First-principles data

crystal & space group & case & functional & remark & substitution energy [eV] \\
\hline
ordered LaGa0.5Al3.5 & P4mm & Ce-for-La substitution (Ce(La)) (next to 12 Al and 4 Ga), site fraction 1/8 & PBEsol & - & 0.49 \\
TaRuRh2 & P4/mmm & Pt-for-Ru substitution (Pt(Ru)), site fraction 1/8 & LDA & doubtful: it includes the strain energy of another functional's geometry & -1.07 \\
Hf3Si2 & P4/mbm & Ga-for-Si substitution (Ga(Si)), site fraction 1/12 & PBEsol & - & 0.85 \\
beta′-molybdenum trioxide & P2_1/c & Cu-for-Mo substitution (Cu(Mo)) (site 2 of 2), site fraction 1/8 & WC & doubtful: it includes the strain energy of another functional's geometry & 11.47 \\
ZrNi2Ge3 & I4/mmm & Si-for-Ge substitution (Si(Ge)) (7-fold site), site fraction 1/12 & r2SCAN & - & -0.33 \\
MgLaRhGe2 & I-4m2 & Ba-for-La substitution (Ba(La)), site fraction 1/5 & PBEsol & - & 1.51 \\
KNaS & Pnma & I-for-S substitution (I(S)), site fraction 1/8 & SOGGA & - & 1.38 \\
Hf2ZrNb2S10 & P3m1 & Bi-for-Nb substitution (Bi(Nb)) (site 1 of 2), site fraction 1/6 & HSE06+D3(BJ) & doubtful: it includes the strain energy of another functional's geometry & 2.75 \\